Formula; Space group; Theory; Heat of formation [eV per atom]
monoclinic Pb2Ge2SeSTe2; Pm; DFT-r2SCAN; -0.31